r2SCAN+rVV10 predicts that wurtzite Al0.83Sc0.17N with Ga on 33.3% of the cation sites (stress-free, one quasi-random Al24Ga16Sc8N48 cell, single domain) (remark: this method missed its lab check) has a piezo coefficient d33 of 7.6 pm/V, a piezo coefficient d31 of -3.2 pm/V, a piezo coefficient d15 of -3.2 pm/V and an effective piezoelectric coefficient d33,f of a clamped film along c of 5.14 pm/V.
r2SCAN+rVV10 predicts that wurtzite AlN alloyed with Zn and Si at 25% and 25% of the cation sites, respectively (zero stress, one Al24Zn12Si12N48 special quasirandom structure (SQS), single-domain) (remark: this method missed its lab check) has a piezo coefficient d33 of 3.6 pm/V, a piezo coefficient d31 of -1.7 pm/V, a piezo coefficient d15 of -2.8 pm/V and an effective piezoelectric coefficient d33,f of a clamped film along c of 2.74 pm/V.
HSE06 gives wurtzite GaN with Mg on 4.17% of the cation sites and Ti on 4.17% of the cation sites (stress-free, one quasi-random Ga44Mg2Ti2N48 cell, single domain) (remark: the same calculation in r2SCAN+rVV10 missed its lab check) a piezo coefficient d33 of 3.0 pm/V, a piezo coefficient d31 of -1.4 pm/V, a piezo coefficient d15 of -2.8 pm/V and an effective piezoelectric coefficient d33,f of a clamped film along c of 2.20 pm/V.
LDA predicts that wz-Zn0.67Mg0.33O with 4.17% of the O sites vacant and no compensating defects (zero stress, one Zn32Mg16O46 special quasirandom structure (SQS), single-domain) (remark: the same calculation in r2SCAN+rVV10 missed its lab check) has a piezo coefficient d33 of 15.3 pm/V, a piezo coefficient d31 of -6.7 pm/V, a piezo coefficient d15 of -9.6 pm/V and an effective piezoelectric coefficient d33,f of a clamped film along c of 7.78 pm/V.
r2SCAN predicts that lutetium-doped ZrO2 in the polar Pca2_1 phase, Lu on 18.8% of cation sites with compensating V_O on 4.69% of O sites (zero stress, single Zr26Lu6O61 SQS, single domain, axis 1 ∥ long axis, axis 3 ∥ P (fluorite reference)) (remark: not checked against measurements; the polar phase is strongly distorted; functionals disagree widely) has a piezo coefficient d33 of 1.5 pm/V and an effective piezoelectric coefficient d33,f of a clamped film along c of 0.79 pm/V.
LDA gives wurtzite GaN with Si on 6.25% of the cation sites and compensating vacancies on 2.08% of the cation sites (stress-free, one quasi-random Ga44Si3N48 cell, single domain) (remark: the same calculation in r2SCAN+rVV10 missed its lab check) a piezo coefficient d33 of 2.8 pm/V, a piezo coefficient d31 of -1.5 pm/V, a piezo coefficient d15 of -3.5 pm/V and an effective piezoelectric coefficient d33,f of a clamped film along c of 2.12 pm/V.
HSE06 predicts that wurtzite GaN with Sc on 12.5% of the cation sites (stress-free, one quasi-random Ga42Sc6N48 cell, single domain) (remark: the same calculation in r2SCAN+rVV10 missed its lab check) has a piezo coefficient d33 of 4.5 pm/V, a piezo coefficient d31 of -2.0 pm/V, a piezo coefficient d15 of -3.1 pm/V and an effective piezoelectric coefficient d33,f of a clamped film along c of 3.17 pm/V.
PBEsol predicts that wurtzite ZnO alloyed with Li and B at 25% and 25% of the cation sites, respectively (zero stress, one Zn24Li12B12O48 special quasirandom structure (SQS), single-domain) (remark: the same calculation in r2SCAN+rVV10 missed its lab check) has a piezo coefficient d33 of 13.6 pm/V, a piezo coefficient d31 of -6.7 pm/V, a piezo coefficient d15 of -8.7 pm/V and an effective piezoelectric coefficient d33,f of a clamped film along c of 7.16 pm/V.
LDA gives polar orthorhombic (Pca21) Hf0.5Zr0.5O2 with V on 12.5% of the cation sites and N on 6.25% of the anion sites (stress-free, one quasi-random Hf14Zr14V4O60N4 cell, single domain, axis 1 the long one and 3 along the polarization as counted from fluorite) (remark: not checked against measurements; uncertain, as one strain is very soft) a piezo coefficient d33 of -2.9 pm/V, a piezo coefficient d31 of -7.9 pm/V, a piezo coefficient d32 of -2.9 pm/V, a piezo coefficient d15 of -8.2 pm/V and a piezo coefficient d24 of 10.4 pm/V.
LDA gives Sc,W-codoped polar orthorhombic Hf0.5Zr0.5O2 (Pca2₁) with 6.25% Sc and 3.12% W on the cation sites (zero stress, single Zr15Hf14Sc2WO64 SQS, single domain, axis 1 ∥ long axis, axis 3 ∥ P (fluorite reference)) (remark: not checked against measurements) a piezo coefficient d33 of -3.0 pm/V, a piezo coefficient d31 of -1.8 pm/V, a piezo coefficient d32 of -2.2 pm/V, a piezo coefficient d15 of -2.3 pm/V, a piezo coefficient d24 of 8.1 pm/V and an effective piezoelectric coefficient d33,f of a clamped film along c of -4.33 pm/V.
PBEsol gives Y,Nb-codoped polar orthorhombic ZrO2 (Pca2₁) with 6.25% Y and 6.25% Nb on the cation sites (zero stress, single Zr28Y2Nb2O64 SQS, single domain, axis 1 ∥ long axis, axis 3 ∥ P (fluorite reference)) (remark: not checked against measurements) a piezo coefficient d33 of -2.6 pm/V, a piezo coefficient d31 of -2.9 pm/V, a piezo coefficient d32 of -3.0 pm/V, a piezo coefficient d15 of -3.3 pm/V, a piezo coefficient d24 of 10.6 pm/V and an effective piezoelectric coefficient d33,f of a clamped film along c of -4.58 pm/V.
PBEsol predicts that polar orthorhombic (Pca21) ZrO2 with Al on 3.12% of the cation sites, Sc on 3.12% of the cation sites and compensating vacancies on 1.56% of the O sites (stress-free, one quasi-random Zr30AlScO63 cell, single domain, axis 1 the long one and 3 along the polarization as counted from fluorite) (remark: not checked against measurements) has a piezo coefficient d33 of -2.8 pm/V, a piezo coefficient d31 of -3.5 pm/V, a piezo coefficient d32 of -2.5 pm/V, a piezo coefficient d15 of -6.3 pm/V, a piezo coefficient d24 of 13.0 pm/V and an effective piezoelectric coefficient d33,f of a clamped film along c of -4.54 pm/V.
HSE06 gives wurtzite AlN with In on 8.33% of the cation sites, with the dopants filling adjacent basal planes in turn (stress-free, Al44In4N48 cell, single domain) (remark: the same calculation in r2SCAN+rVV10 missed its lab check) a piezo coefficient d33 of 5.1 pm/V, a piezo coefficient d31 of -2.2 pm/V, a piezo coefficient d15 of -3.1 pm/V and an effective piezoelectric coefficient d33,f of a clamped film along c of 3.85 pm/V.
r2SCAN+rVV10 gives wurtzite GaN with Be on 25% of the cation sites and Hf on 25% of the cation sites (stress-free, one quasi-random Ga24Be12Hf12N48 cell, single domain) (remark: this method missed its lab check) a piezo coefficient d33 of 10.5 pm/V, a piezo coefficient d31 of -3.9 pm/V, a piezo coefficient d15 of -1.0 pm/V and an effective piezoelectric coefficient d33,f of a clamped film along c of 6.89 pm/V.
HSE06 predicts that wurtzite ZnO alloyed with Li and Al at 25% and 25% of the cation sites, respectively (zero stress, one Zn24Li12Al12O48 special quasirandom structure (SQS), single-domain) (remark: the same calculation in r2SCAN+rVV10 missed its lab check) has a piezo coefficient d33 of 10.8 pm/V, a piezo coefficient d31 of -4.8 pm/V, a piezo coefficient d15 of -8.8 pm/V and an effective piezoelectric coefficient d33,f of a clamped film along c of 6.80 pm/V.
HSE06 gives wurtzite GaN with substitutional Mg on 12.5% of cations, charge-compensated by N vacancies on 4.17% of the N sublattice (zero stress, one Ga42Mg6N46 special quasirandom structure (SQS), single-domain) (remark: the same calculation in r2SCAN+rVV10 missed its lab check) a piezo coefficient d33 of 4.3 pm/V, a piezo coefficient d31 of -2.0 pm/V, a piezo coefficient d15 of -3.9 pm/V and an effective piezoelectric coefficient d33,f of a clamped film along c of 3.11 pm/V.
r2SCAN+rVV10 gives wz-ZnO with 2.08% of the O sites vacant and no compensating defects (monodomain state, Zn48O47 cell at its equilibrium lattice parameters) (remark: not checked against measurements; may be wrong, to judge by measurements) a piezo coefficient d33 of 12.0 pm/V, a piezo coefficient d31 of -6.0 pm/V, a piezo coefficient d15 of -13.4 pm/V and an effective piezoelectric coefficient d33,f of a clamped film along c of 5.85 pm/V.
PBEsol gives wurtzite Ga0.75Sc0.25N doped with 12.5% Gd on the cation sites (zero stress, one Ga30Sc12Gd6N48 special quasirandom structure (SQS), single-domain) (remark: the same calculation in r2SCAN+rVV10 missed its lab check) a piezo coefficient d33 of 21.0 pm/V, a piezo coefficient d31 of -8.1 pm/V, a piezo coefficient d15 of -3.7 pm/V and an effective piezoelectric coefficient d33,f of a clamped film along c of 11.16 pm/V.
r2SCAN predicts that polar orthorhombic (Pca21) HfO2 with N on 3.12% of the anion sites and F on 3.12% of the anion sites (stress-free, Hf32O60N2F2 cell, single domain, axis 1 the long one and 3 along the polarization as counted from fluorite) (remark: not checked against measurements) has a piezo coefficient d33 of -0.9 pm/V, a piezo coefficient d31 of -3.6 pm/V, a piezo coefficient d32 of -1.8 pm/V, a piezo coefficient d15 of -3.2 pm/V, a piezo coefficient d24 of 6.1 pm/V and an effective piezoelectric coefficient d33,f of a clamped film along c of -2.41 pm/V.
PBEsol predicts that wurtzite GaN with Ti on 18.8% of the cation sites and compensating vacancies on 6.25% of the cation sites (stress-free, one quasi-random Ga36Ti9N48 cell, single domain) (remark: the same calculation in r2SCAN+rVV10 missed its lab check) has a piezo coefficient d33 of 5.1 pm/V, a piezo coefficient d31 of -2.0 pm/V, a piezo coefficient d15 of -2.2 pm/V and an effective piezoelectric coefficient d33,f of a clamped film along c of 3.76 pm/V.
LDA gives wurtzite AlN doped with 25% Sb on the cation sites (zero stress, one Al36Sb12N48 special quasirandom structure (SQS), single-domain) (remark: the same calculation in r2SCAN+rVV10 missed its lab check) a piezo coefficient d33 of 0.4 pm/V, a piezo coefficient d31 of 0.4 pm/V, a piezo coefficient d15 of -2.8 pm/V and an effective piezoelectric coefficient d33,f of a clamped film along c of 0.77 pm/V.
PBEsol gives wurtzite AlN doped with 20.8% Sc on the cation sites (zero stress, one Al38Sc10N48 special quasirandom structure (SQS), single-domain) a piezo coefficient d33 of 14.2 pm/V, a piezo coefficient d31 of -5.4 pm/V, a piezo coefficient d15 of -3.1 pm/V and an effective piezoelectric coefficient d33,f of a clamped film along c of 8.73 pm/V.
HSE06 predicts that wurtzite AlN alloyed with B and La at 12.5% and 12.5% of the cation sites, respectively (zero stress, one Al36B6La6N48 special quasirandom structure (SQS), single-domain) (remark: the same calculation in r2SCAN+rVV10 missed its lab check; uncertain, as one strain is very soft) has a piezo coefficient d33 of 8.3 pm/V, a piezo coefficient d31 of -3.4 pm/V and a piezo coefficient d15 of -8.4 pm/V.
PBEsol gives wurtzite Al0.75Sc0.25N with Ga on 8.33% of the cation sites (stress-free, one quasi-random Al32Sc12Ga4N48 cell, single domain) (remark: the same calculation in r2SCAN+rVV10 missed its lab check) a piezo coefficient d33 of 16.1 pm/V, a piezo coefficient d31 of -6.0 pm/V, a piezo coefficient d15 of -3.0 pm/V and an effective piezoelectric coefficient d33,f of a clamped film along c of 9.51 pm/V.
r2SCAN+rVV10 predicts that polar orthorhombic (Pca21) Hf0.5Zr0.5O2 with Ti on 12.5% of the cation sites (stress-free, one quasi-random Hf14Zr14Ti4O64 cell, single domain, axis 1 the long one and 3 along the polarization as counted from fluorite) (remark: not checked against measurements; uncertain, as one strain is very soft; functionals disagree widely) has a piezo coefficient d33 of -3.5 pm/V.
PBEsol gives Sn-substituted wurtzite Zn0.67Mg0.33O (cation-site fraction 2.08%) with compensating cation vacancies (cation-site fraction 2.08%) (zero stress, one Zn30Mg16SnO48 special quasirandom structure (SQS), single-domain) (remark: the same calculation in r2SCAN+rVV10 missed its lab check; uncertain, as one strain is very soft; linear only in small strains; functionals disagree widely) a piezo coefficient d33 of 33.9 pm/V.
r2SCAN+rVV10 gives wurtzite GaN with Be on 12.5% of the cation sites and Hf on 12.5% of the cation sites (stress-free, one quasi-random Ga36Be6Hf6N48 cell, single domain) (remark: this method missed its lab check) a piezo coefficient d33 of 9.0 pm/V, a piezo coefficient d31 of -3.6 pm/V, a piezo coefficient d15 of -2.5 pm/V and an effective piezoelectric coefficient d33,f of a clamped film along c of 6.00 pm/V.
HSE06 predicts that wurtzite Al0.67Sc0.33N doped with 2.08% Gd on the cation sites (zero stress, one Al31Sc16GdN48 special quasirandom structure (SQS), single-domain) (remark: the same calculation in r2SCAN+rVV10 missed its lab check) has a piezo coefficient d33 of 23.4 pm/V, a piezo coefficient d31 of -8.5 pm/V, a piezo coefficient d15 of -2.4 pm/V and an effective piezoelectric coefficient d33,f of a clamped film along c of 12.42 pm/V.
r2SCAN gives wurtzite GaN alloyed with Zn and Si at 12.5% and 12.5% of the cation sites, respectively (zero stress, one Ga36Zn6Si6N48 special quasirandom structure (SQS), single-domain) (remark: the same calculation in r2SCAN+rVV10 missed its lab check) a piezo coefficient d33 of 2.4 pm/V, a piezo coefficient d31 of -1.3 pm/V, a piezo coefficient d15 of -2.9 pm/V and an effective piezoelectric coefficient d33,f of a clamped film along c of 1.71 pm/V.
LDA gives wurtzite AlN alloyed with Zn and Ti at 25% and 25% of the cation sites, respectively (zero stress, one Al24Zn12Ti12N48 special quasirandom structure (SQS), single-domain) (remark: the same calculation in r2SCAN+rVV10 missed its lab check) a piezo coefficient d33 of 11.9 pm/V, a piezo coefficient d31 of -4.7 pm/V, a piezo coefficient d15 of -3.0 pm/V and an effective piezoelectric coefficient d33,f of a clamped film along c of 6.92 pm/V.
r2SCAN predicts that wurtzite GaN alloyed with Li and Si at 2.08% and 4.17% of the cation sites, respectively (zero stress, one Ga45Si2LiN48 special quasirandom structure (SQS), single-domain) (remark: the same calculation in r2SCAN+rVV10 missed its lab check) has a piezo coefficient d33 of 2.5 pm/V, a piezo coefficient d31 of -1.3 pm/V, a piezo coefficient d15 of -2.9 pm/V and an effective piezoelectric coefficient d33,f of a clamped film along c of 1.88 pm/V.
r2SCAN gives wurtzite ZnO doped with 75% Mg on the cation sites (zero stress, one Mg36Zn12O48 special quasirandom structure (SQS), single-domain) (remark: the same calculation in r2SCAN+rVV10 missed its lab check) a piezo coefficient d33 of 22.0 pm/V, a piezo coefficient d31 of -9.1 pm/V, a piezo coefficient d15 of -7.6 pm/V and an effective piezoelectric coefficient d33,f of a clamped film along c of 10.55 pm/V.